DFT results

Pb₆SSe₄Te in No. 156 by rSCAN => ΔHf -0.63 eV atom⁻¹
W₃Si₂ in No. 127 by PBEsol => elastic stiffness c33 335.2 GPa, elastic stiffness c44 166.1 GPa, VRH Poisson's ratio 0.352, longitudinal wave speed cL in a polycrystal 5.196 km/s, polycrystalline transverse sound velocity 2.483 km/s, Debye temperature derived from elastic moduli 343.4 K
CrOBrCl₃ in No. 1, in the MoOBrCl₃ lattice by PBEsol+DMFT => largest screened d-shell local moment in the paramagnetic phase 1.007 Bohr magnetons, instantaneous d-shell moment (maximum over sites) 1.928 Bohr magnetons, quasiparticle mass enhancement factor m*/mb 2.867
Ba₄Zr₃O₁₀ in No. 139 by MACE-MPA-0 (machine-learned potential) (remark: without LO-TO splitting) => highest Γ-point phonon frequency 702 cm-1
C₃H₅ClN₂Se in No. 14 by r2SCAN+D3(BJ) (remark: doubtful) => conduction-band effective mass 2.47 mₑ
VCoFe₆Pt₂Ni₆ in No. 8 by PET-OMat-S (machine-learned potential) => modulus of rigidity (Hill average) 74.32 GPa, VRH-averaged elastic modulus E 196.0 GPa, VRH Poisson's ratio 0.319, longitudinal wave speed cL in a polycrystal 5.212 km/s, polycrystalline transverse sound velocity 2.688 km/s, Debye temperature derived from elastic moduli 391.6 K
Mg₅STe₄ in No. 44 by r2SCAN => ΔHf -1.15 eV atom⁻¹
Nb₈Mn in No. 139 by MACE-MPA-0 (machine-learned potential) (remark: without LO-TO splitting) => highest Γ-point phonon frequency 233 cm-1
La₃CuPbSe₇ in No. 173 by r2SCAN => V/N 27.0 Å^3/atom
Ti2WFe3 in P4/mmm by PBEsol+DMFT => largest screened d-shell local moment in the paramagnetic phase 0.838 Bohr magnetons, instantaneous d-shell moment (maximum over sites) 1.876 Bohr magnetons, quasiparticle mass enhancement factor m*/mb 2.020
AlGaTa2O8 in Cm by r2SCAN => ΔHf -2.97 eV atom⁻¹
Na₂ZrSeO₆ in No. 148, +1% (0001) biaxial strain by HSE06+BSE => binding energy Eb of the lowest-energy direct exciton 0.517 eV, n at 589 nm including e–h interaction 2.046
A15 V₃Sn by LDA (remark: without LO-TO splitting) => highest Γ-point phonon frequency 269 cm-1
Li₆PO₅I in No. 216, +1% (001) biaxial strain by r2SCAN (remark: doubtful) => hole effective mass (harmonic mean over directions) 3.436 mₑ
Ir₂Ni in No. 63 by HSE06 => ΔHf 0.10 eV atom⁻¹
SrEu4Ag5 in P4/mmm by HSE06 => magnetization M 3.04 Bohr magnetons per atom